Simulation summary

amorphous In-Ga-Zn oxide (In:Ga:Zn = 5:1:3), O atom (bonded to 4 In; to 3 In and 1 Zn without the defect; 2.63 Å from the defect) at interstitial H (charge -1; as H on metal; nearest metals Zn at 1.7 Å, In at 1.9 Å, In at 2.9 Å, Zn at 3.1 Å and In at 3.5 Å) by DFT-r2SCAN (remark: not checked against measurements; a learned potential made the glass; usually not the lowest form at this charge; includes a lasting rearrangement of the glass; without the cell's charged background, about 0.2 eV higher per unit of positive charge; with the core hole its sign may differ) -> ΔEB(O 1s, initial state) with respect to the pristine-film O average -0.10 eV, initial-state contribution to the O 1s binding energy shift, referenced to the same atom with no defect present -0.29 eV
amorphous In-Zn-O with In:Zn = 1:5, O atom (bonded to 4 Zn; 2.93 Å from the defect) at an O vacancy (charge 0; the missing O was bonded to 3 In and 2 Zn; nearest metals In at 1.5 Å, Zn at 2.2 Å, Zn at 2.3 Å, In at 2.6 Å and In at 2.6 Å) by DFT-r2SCAN (remark: not checked against measurements; a learned potential made the glass; with the core hole its sign may differ) -> ΔEB(O 1s, initial state) with respect to the pristine-film O average -0.39 eV, initial-state contribution to the O 1s binding energy shift, referenced to the same atom with no defect present 0.12 eV
amorphous In-Ga-O with In:Ga = 3:1, O atom (bonded to 2 In and 2 Ga; 3.53 Å from the defect) at interstitial H (charge -1; as a hydroxyl; nearest metals In at 2.4 Å, In at 2.5 Å, In at 2.6 Å, Ga at 2.9 Å and In at 2.9 Å) by DFT-r2SCAN (remark: not checked against measurements; a learned potential made the glass; it may ionize in a larger cell; metals trap two of the electrons, and in HSE06 such forms are almost never as stable as charge +1; without the cell's charged background, about 0.2 eV higher per unit of positive charge; with the core hole its sign may differ) -> ΔEB(O 1s, initial state) with respect to the pristine-film O average 0.56 eV, initial-state contribution to the O 1s binding energy shift, referenced to the same atom with no defect present 0.14 eV
amorphous InGaZnO4, O atom (neighbours Ga at 1.83 Å (which has 4 O), Ga at 1.87 Å (4 O), In at 2.17 Å (6 O)), defect-free, quenched sample 7 by DFT-r2SCAN (remark: not checked against measurements; a learned potential made the glass) -> ΔEB(O 1s, initial state) with respect to the pristine-film O average -0.11 eV
amorphous In-Zn-O with In:Zn = 1:3, O atom (neighbours Zn at 1.94 Å (which has 4 O), Zn at 1.94 Å (3 O), Zn at 1.99 Å (4 O), In at 2.13 Å (5 O); 3.09 Å from the defect) at an O vacancy holding one H (charge -1; as H on metal; the missing O was bonded to 1 In and 3 Zn; nearest metals Zn at 1.5 Å, Zn at 1.8 Å, In at 2.0 Å, Zn at 2.5 Å and Zn at 3.1 Å) by DFT-r2SCAN (remark: not checked against measurements; a learned potential made the glass; it may ionize in a larger cell; metals trap two of the electrons, and in HSE06 such forms are almost never as stable as charge +1; without the cell's charged background, about 0.2 eV higher per unit of positive charge; with the core hole its sign may differ) -> ΔEB(O 1s, initial state) with respect to the pristine-film O average 0.70 eV, initial-state contribution to the O 1s binding energy shift, referenced to the same atom with no defect present 0.28 eV
amorphous In-Ga-Zn-O (In:Ga:Zn = 1:3:2), O atom (bonded to 2 Ga and 1 Zn; 2.88 Å from the defect) at interstitial H (charge -1; as H on metal; nearest metals Zn at 1.6 Å, In at 2.1 Å, Ga at 2.4 Å, Ga at 3.1 Å and Ga at 3.2 Å) by DFT-r2SCAN (remark: not checked against measurements; a learned potential made the glass; usually not the lowest form at this charge; includes a lasting rearrangement of the glass; without the cell's charged background, about 0.2 eV higher per unit of positive charge; with the core hole its sign may differ) -> ΔEB(O 1s, initial state) with respect to the pristine-film O average 0.31 eV, initial-state contribution to the O 1s binding energy shift, referenced to the same atom with no defect present -0.04 eV
amorphous In-Ga-Zn-O (In:Ga:Zn = 3:1:2), O atom (bonded to 3 In; to 4 In without the defect; 3.62 Å from the defect) at an O vacancy (charge 0; the missing O was bonded to 3 In; nearest metals In at 1.8 Å, In at 1.8 Å, In at 2.1 Å, Ga at 3.6 Å and Zn at 3.7 Å) by DFT-r2SCAN (remark: not checked against measurements; a learned potential made the glass; with the core hole its sign may differ) -> ΔEB(O 1s, initial state) with respect to the pristine-film O average -0.17 eV, initial-state contribution to the O 1s binding energy shift, referenced to the same atom with no defect present -0.20 eV
amorphous In-Ga-Zn-O (In:Ga:Zn = 2:2:1), O atom (bonded to 2 In and 1 Zn; 3.31 Å from the defect) at interstitial H (charge -1; as a hydroxyl; nearest metals Zn at 2.5 Å, In at 2.7 Å, Zn at 2.7 Å, In at 3.0 Å and Ga at 3.1 Å) by DFT-r2SCAN (remark: not checked against measurements; a learned potential made the glass; metals trap two of the electrons, and in HSE06 such forms are almost never as stable as charge +1; without the cell's charged background, about 0.2 eV higher per unit of positive charge; with the core hole its sign may differ) -> ΔEB(O 1s, initial state) with respect to the pristine-film O average -0.32 eV, initial-state contribution to the O 1s binding energy shift, referenced to the same atom with no defect present 0.33 eV
amorphous Ga-Zn oxide (Ga:Zn = 5:1), O atom (bonded to 3 Ga; 2.77 Å from the defect) at interstitial H (charge -1; as a hydroxyl; nearest metals Ga at 2.4 Å, Ga at 2.6 Å, Ga at 2.6 Å, Ga at 2.8 Å and Zn at 2.8 Å) by DFT-r2SCAN (remark: not checked against measurements; a learned potential made the glass; it may ionize in a larger cell; metals trap two of the electrons, and in HSE06 such forms are almost never as stable as charge +1; includes a lasting rearrangement of the glass; without the cell's charged background, about 0.2 eV higher per unit of positive charge; with the core hole its sign may differ) -> ΔEB(O 1s, initial state) with respect to the pristine-film O average -0.27 eV, initial-state contribution to the O 1s binding energy shift, referenced to the same atom with no defect present 0.04 eV
amorphous In-Ga-Zn-O (In:Ga:Zn = 10:1:1), O atom (bonded to 3 In and 1 Ga; 3.37 Å from the defect) at an O vacancy holding one H (charge -1; as H on metal; the missing O was bonded to 3 In and 1 Zn; nearest metals In at 1.7 Å, In at 2.0 Å, In at 2.3 Å, In at 3.5 Å and In at 3.9 Å) by DFT-r2SCAN (remark: not checked against measurements; a learned potential made the glass; it may ionize in a larger cell; metals trap two of the electrons, and in HSE06 such forms are almost never as stable as charge +1; without the cell's charged background, about 0.2 eV higher per unit of positive charge; with the core hole its sign may differ) -> ΔEB(O 1s, initial state) with respect to the pristine-film O average 0.34 eV, initial-state contribution to the O 1s binding energy shift, referenced to the same atom with no defect present 0.03 eV
amorphous In-Ga-Zn-O (In:Ga:Zn = 5:1:6), O atom (bonded to 1 In and 3 Zn; 3.22 Å from the defect) at an O vacancy holding one H (charge +1; as H on metal; the missing O was bonded to 1 In, 1 Ga and 1 Zn; nearest metals Ga at 1.8 Å, In at 2.0 Å, Zn at 2.8 Å, In at 3.4 Å and Zn at 3.7 Å) by DFT-r2SCAN (remark: not checked against measurements; a learned potential made the glass; without the cell's charged background, about 0.2 eV higher per unit of positive charge; with the core hole its sign may differ) -> ΔEB(O 1s, initial state) with respect to the pristine-film O average 0.47 eV, initial-state contribution to the O 1s binding energy shift, referenced to the same atom with no defect present 0.13 eV
amorphous Ga-Zn oxide (Ga:Zn = 2:1), O atom (neighbours Ga at 1.89 Å (which has 4 O), Ga at 1.91 Å (4 O), Zn at 2.11 Å (4 O), Zn at 2.20 Å (4 O)), defect-free, quenched sample 2 by DFT-r2SCAN (remark: not checked against measurements; a learned potential made the glass) -> ΔEB(O 1s, initial state) with respect to the pristine-film O average 0.70 eV
amorphous In-Ga-Zn-O (In:Ga:Zn = 4:1:1), O atom (bonded to 4 In; 2.65 Å from the defect) at an O vacancy holding one H (charge -1; as H on metal; the missing O was bonded to 4 In; nearest metals Ga at 1.7 Å, In at 1.7 Å, In at 1.8 Å, In at 3.2 Å and Zn at 3.6 Å) by DFT-r2SCAN (remark: not checked against measurements; a learned potential made the glass; it may ionize in a larger cell; metals trap two of the electrons, and in HSE06 such forms are almost never as stable as charge +1; without the cell's charged background, about 0.2 eV higher per unit of positive charge; with the core hole its sign may differ) -> ΔEB(O 1s, initial state) with respect to the pristine-film O average -0.05 eV, initial-state contribution to the O 1s binding energy shift, referenced to the same atom with no defect present 0.12 eV
amorphous Ga-Zn oxide (Ga:Zn = 1:1), O atom (bonded to 2 Ga and 2 Zn; to 1 Ga and 2 Zn without the defect; 3.69 Å from the defect) at an O vacancy (charge +2; the missing O was bonded to 1 Ga and 2 Zn; nearest metals Ga at 1.8 Å, Zn at 2.1 Å, Zn at 2.2 Å, Ga at 3.2 Å and Zn at 3.5 Å) by DFT-r2SCAN (remark: not checked against measurements; a learned potential made the glass; without the cell's charged background, about 0.2 eV higher per unit of positive charge; with the core hole its sign may differ) -> ΔEB(O 1s, initial state) with respect to the pristine-film O average 0.00 eV, initial-state contribution to the O 1s binding energy shift, referenced to the same atom with no defect present 0.34 eV
amorphous In-Ga-Zn oxide (In:Ga:Zn = 4:2:3), O atom (bonded to 4 In; 3.58 Å from the defect) at an O vacancy holding one H (charge +1; as H on metal; the missing O was bonded to 1 In, 1 Ga and 1 Zn; nearest metals Ga at 2.0 Å, Zn at 2.0 Å, In at 2.2 Å, In at 3.2 Å and In at 3.3 Å) by DFT-r2SCAN (remark: not checked against measurements; a learned potential made the glass; includes a lasting rearrangement of the glass; without the cell's charged background, about 0.2 eV higher per unit of positive charge; with the core hole its sign may differ) -> ΔEB(O 1s, initial state) with respect to the pristine-film O average 0.53 eV, initial-state contribution to the O 1s binding energy shift, referenced to the same atom with no defect present 0.18 eV
amorphous In-Ga-Zn-O (In:Ga:Zn = 2:1:3), O atom (bonded to 1 In, 1 Ga and 1 Zn; 3.29 Å from the defect) at an O vacancy (charge 0; the missing O was bonded to 2 In, 1 Ga and 1 Zn; nearest metals Ga at 1.7 Å, In at 2.1 Å, In at 2.4 Å, Zn at 2.7 Å and Zn at 2.9 Å) by DFT-r2SCAN (remark: not checked against measurements; a learned potential made the glass; it may ionize in a larger cell; with the core hole its sign may differ) -> ΔEB(O 1s, initial state) with respect to the pristine-film O average -0.32 eV, initial-state contribution to the O 1s binding energy shift, referenced to the same atom with no defect present 0.00 eV